DFT results

According to r2SCAN on r2SCAN+rVV10 geometries, a free-standing (110) film of 10 cation layers cut from anatase (I41/amd) TiO2 (bare) (remark: not checked against measurements) has a surface energy (mean of both faces) of 1.3 J/m2 and a magnitude of the difference between its faces' vacuum levels of 0.00 eV.

At the transition-state theory on HSE06-D3(BJ)//r2SCAN+rVV10 level, HfI4 adsorbed on a full inhibitor layer of trimethoxy(propyl)silane (bound by Si(nPr)(OMe)3 + H* → SiC5H13O2* + CH4O; 2.8 per nm²), less one molecule per cell, on a-SiO2 (4.1 OH/nm²) (1.45 nm² of surface per supercell) (remark: not checked against measurements; one patch of a glass that a learned potential made; the slab has a lower form; with estimated vibrations) shows a Arrhenius activation energy of molecular desorption (250 °C) of 1.59 eV, a log10 of the rate constant of molecular desorption in s⁻¹ (150 °C) of -0.9, a log10 of the rate constant of molecular desorption in s⁻¹ (250 °C) of 2.7 and a log10 of the rate constant of molecular desorption in s⁻¹ (350 °C) of 5.2.

According to rev-vdW-DF2, an ordered monolayer of the alkyne C8H6 (R-C≡CH → RCC* + ½ H2, R = phenyl) on clean Mo(110) (4.77 molecules per square nanometre, with 2 in the computational cell) (remark: this kind of calculation missed its lab check; such tilts were far too large) has a mean tilt of the tails from the surface normal of 11 degrees.

At the PBEsol on HSE06 geometries level, a vacancy of Ge in diamond-cubic Ge (space group Fd-3m) (at the measured lattice, charge -2, spin 1, about C3v symmetry, nucleus: Ge with 3 Ge at 2.49 to 2.51 Å, with the most spin, mean of 3 alike) (remark: the ground state is unsure; probably depends on the cell's size; sensitive to the k-mesh) shows a net spin on the atom (in its Voronoi cell) of 0.155 electrons.

At the r2SCAN on r2SCAN+rVV10 geometries level, a free-standing (001) film of 6 cation layers cut from monoclinic (P21/c) HfO2 (2×1 cell, bare, doped with 2 La for Hf and 1 O vacancy per 53 Å² cell, dopants in the middle layers) (remark: not checked against measurements; the doped film is only metastable) shows a solution energy (taking up hexagonal La2O3 and giving off monoclinic HfO2) of 1.021 eV per La and a magnitude of the change on doping in the vacuum-level step of 0.61 eV.

According to B3LYP-D4/C-PCM, the transition state in the aqueous cleavage of the Si-Cl bond of SiCl(OH)2-Cl by OH⁻ (3 further explicit waters, etchant at 1 mol/L, direct path with no adduct; at this point: Si-O forms, Si-Cl breaks and 3 H transfers) has a Si-Cl distance (bond to the leaving group) of 2.246 Å, a magnitude of the imaginary frequency of 168 cm-1, a Si-O distance (forming bond) of 2.228 Å and an angle between the forming bond and the bond to the leaving group of 172 degrees.

At the LC-ωPBE-D3(BJ)/SMD//B3LYP-D4 level, the Si-N cleavage reaction in the SiN_x wet etch by aqueous HCl (model cluster Si(NH2)3-NH2) (direct mechanism with no adduct intermediate, 3 additional explicit waters, preformed etchant complex at 1 mol/L) (remark: this method missed its lab check) shows a Gibbs energy of the reactant complex relative to the separated reactants (25 °C) of -40.4 kJ/mol, a Gibbs energy of the transition state relative to the separated reactants (Si-Cl forms and Si-N breaks, 25 °C) of 12.1 kJ/mol and a Gibbs energy of the product complex relative to the separated reactants (25 °C) of -57.1 kJ/mol.

According to LC-ωPBE-D3(BJ)/SMD//B3LYP-D4, the Si–Si cleavage step in silicon wet etching by aqueous OH⁻ with N(CH3)4⁺ (cluster model Si(SiH3)(OH)2-SiH3) (extra explicit H2O: 3, etchant: 1 mol/L, preassociated, mechanism: associative) (remark: this method missed its lab check) has a Gibbs energy of the reactant complex relative to the separated reactants (25 °C) of -23.1 kJ/mol, a Gibbs energy of the first transition state relative to the separated reactants (Si-O forms, 25 °C) of 33.7 kJ/mol, a Gibbs energy of the first intermediate relative to the separated reactants (adduct, 25 °C) of 13.9 kJ/mol, a Gibbs energy of the second intermediate relative to the separated reactants (with the bond broken and a new group on the center, 25 °C) of -5.8 kJ/mol, a Gibbs energy of the third transition state relative to the separated reactants (H transfer, 25 °C) of -8.2 kJ/mol and a Gibbs energy of the product complex relative to the separated reactants (25 °C) of -116.5 kJ/mol.

At the PBE0-D3(BJ) on r2SCAN+rVV10 geometries level, the reaction Ge-S + HF → Ge-F + H-S of one molecule with one Ge-S bond in a-GeS2 (lowest-lying among such bonds considered) (remark: the same calculation in r2SCAN+rVV10 missed its lab check on reaction energies; a learned potential made the glass; the attacked bond doesn't fully break) shows a reaction energy (from the free gas and the empty glass, negative if favourable) of -0.70 eV.

At the r2SCAN+rVV10 level, a substrate-free MoS2 monolayer with sulfur vacancies on 1/16 of its top-face S sites and adsorbed HfCl4 (not dissociated, surface concentration 0.72E14 cm-2) shows a deformation energy of the surface of 0.00 eV, a deformation energy of the adsorbate of 0.02 eV, an interaction energy of the deformed adsorbate and surface of -0.54 eV, a nonlocal dispersion term of the adsorption energy of -0.38 eV, a zero-point energy change on adsorption of 0.01 eV and a highest harmonic wavenumber of the adsorbate of 395 cm-1.

At the a collision-limit estimate on PBE0-D3(BJ) level, the gas-phase reaction GaMe → Ga + Me (remark: not checked against measurements) shows a log10 of an upper bound on the high-pressure rate constant in s⁻¹ (200 °C) of -12.3, a log10 of an upper bound on the high-pressure rate constant in s⁻¹ (300 °C) of -7.4 and a log10 of an upper bound on the high-pressure rate constant in s⁻¹ (400 °C) of -3.9.

At the rev-vdW-DF2 level, HiPr-amd adsorbed on Al-terminated θ-CuAl2(001) (HiPr-amd: N,N'-diisopropylacetamidine) shows a zero-point energy change on adsorption of 0.04 eV, a net Bader charge on the adsorbate of -1.70 e, a work function change on adsorption (one adsorbate per 1.83 nm²) of -0.76 eV and a highest harmonic wavenumber of the adsorbate of 3321 cm-1.

At the RPBE-D3//r2SCAN+rVV10 level, Bi(OtBu)3 adsorbed on hydroxylated α-Al2O3(0001), with 15.3 bridging OH per nm² (coverage 0.73 per nm², intact) (remark: not checked against measurements) shows an adsorption energy (negative if bound) of -1.79 eV.

According to a collision-limit estimate on ωB97M(2)//PBE0-D3(BJ), the gas-phase reaction MgCl(NEt2) → MgCl + NEt2 (remark: not checked against measurements) has a log10 of an upper bound on the high-pressure rate constant in s⁻¹ (200 °C) of -13.3, a log10 of an upper bound on the high-pressure rate constant in s⁻¹ (300 °C) of -7.8 and a log10 of an upper bound on the high-pressure rate constant in s⁻¹ (400 °C) of -3.9.

At the transition-state theory on optB88-vdW//r2SCAN+rVV10 (no better than guessing on published processes) level, the initial uptake of tetrakis(ethylmethylamido)hafnium after the inhibitor bis(dimethylamino)dimethylsilane (100 Pa; a full layer wherever it stays) on clean W(110) vs. a-Si3N4 bearing 4.3 NH2/nm² and 4.3 NH/nm² (at 10 Pa precursor) (remark: r2SCAN+rVV10 missed its lab check on sticking probabilities; first steps on ideal surfaces, not a film's selectivity; one patch of a glass that a learned potential made; the slab has a lower form; this approach missed its lab check on selectivity; uptake on W(110) may be too high) shows a log10 of the uptake rate on W(110) over that on Si3N4 (150 °C) of -19.0, a log10 of the uptake rate on W(110) over that on Si3N4 (250 °C) of -17.3 and a log10 of the uptake rate on W(110) over that on Si3N4 (350 °C) of -15.1.

According to r2SCAN-D4/SMD//B3LYP-D4, aqueous-phase scission of the gallium–nitrogen bond in Ga(OH)2(H2O)-NHGa(OH)2(H2O) (a molecular model for GaN) by the F⁻ ion (pathway with the entering group first bound to the metal, at 1 M etchant with 3 more explicit waters) (remark: this method missed its lab check; the change with temperature is unreliable; the metal has fewer neighbors than in many solids, so may react far more easily than its film; the metal may hold too few waters; ωB97M-V's barriers on metals are below measured ones; forms with a further bridge, which can be much lower, were left out) has a log10 of the Eyring rate per bond in s⁻¹ (80 °C, 1 mol/L of etchant) of 5.4.

At the optB88-vdW//rev-vdW-DF2 level, the elementary step CCHC* + * → CHC* + C* on Rh(111) (remark: the same calculation in rev-vdW-DF2 missed its lab check) shows an activation barrier from the adsorbed reactant of 1.13 eV.

At the optB88-vdW//rev-vdW-DF2 level, the elementary step CC(O)O* + * → CO2* + C* on Cu(111) (remark: the same calculation in rev-vdW-DF2 missed its lab check) shows an activation barrier from the adsorbed reactant of 0.75 eV.

According to r2SCAN meta-GGA, ZnO (hexagonal, P63mc) with 2.78% Se occupancy on the O site (1.2×10²¹ cm⁻³) (periodic dopants in charge state q = 0, undoped lattice parameters from r2SCAN, w/o SOC) (remark: not checked against measurements) has a dopant scattering potential for electrons (rms matrix element times cell volume, between states 0.60 Å⁻¹ apart and 1.05 eV from the band edge) of 39 eV Å³.

At the r2SCAN + harmonic transition-state theory level, regular Si-Si bonding site near the interface of Si(001) with Si4O5N2 (0.1 Å into the amorphous Si4O5N2 from interface 2, total charge +1, reaction: Si-H-Si → Si-Si + H on a nearby anion) (remark: one path at one site in one model; an end point may not be fully relaxed; more than one step, with one saddle converged; the products have a lower arrangement; only H's modes are counted; no tunnelling; not checked against measurements) shows a kinetic isotope effect on the reverse rate, hydrogen over deuterium (at 125 °C) of 5.1 and a kinetic isotope effect on the reverse rate, hydrogen over deuterium (at 400 °C) of 2.7.

At the r2SCAN+rVV10 level, an N atom (bonded to 3 Si, and to W of the surface) of intact adsorbed trisilylamine on clean W(110) (areal coverage of 0.88 per square nanometer) (remark: partly dissociated, with a bond stretched by over 18%; at best metastable, as a reacted form is lower) shows a bond length N-Si of 1.83 Å, a bond length N-W (to the surface) of 2.26 Å and a height above the adsorbate-free surface's top heavy atom of 2.2 Å.

At the ωB97M-V/C-PCM//B3LYP-D4 level, the reaction of YF2(H2O)–OY(OH)2(H2O) (model compound for Y2O3) with HF and the H3O⁺ ion that cleaves the Y–O linkage in water (1 M pre-complexed etchant, +3 explicit H2O, new metal-ligand bond forms first) (remark: this method missed its lab check; the metal has fewer neighbors than in many solids, so may react far more easily than its film; the metal may hold too few waters; ωB97M-V's barriers on metals are below measured ones; forms with a further bridge, which can be much lower, were left out) shows a Gibbs energy barrier at 25 °C (largest rise from the reactants or any minimum reached first) of 56.6 kJ/mol and a log10 of the Eyring rate per bond in s⁻¹ (25 °C, 1 mol/L of preassociated etchant) of 2.9.

According to r2SCAN on HSE06 geometries, a titanium interstitial defect (Ti(i)) in wurtzite gallium(III) nitride (space group P6_3mc) (charge +3, spin 1/2, about Cs symmetry, nucleus: Ga with 4 N at 1.93 to 2.05 Å, 4.2 Å from the atom with the most spin, mean of 2 alike) (remark: the isotropic part lacks core polarization; in a test radical the isotropic part was over 25% off the all-electron value) has an isotropic ⁶⁹Ga hyperfine coupling a of -3.29 MHz and an axial ⁶⁹Ga hyperfine coupling b (A∥ = a + 2b) of -0.37 MHz.

At the RPBE level, magnesium at the commensurate interface between Cu(111) and the Ta-terminated (0001) surface of trigonal Ta2N (1 solute per 0.72 nm², 13:9 surface unit cell match, twist angle 13.9°, Ta2N strain -1.2% and -1.2%) (remark: the same calculation in r2SCAN missed its lab check; an idealized interface, with no sites tried inside the Ta2N; the conductor would break within itself first) shows a Rice-Wang change in the work of separation per solute atom (negative if embrittling) (solute on the Cu fracture surface) of -0.16 eV.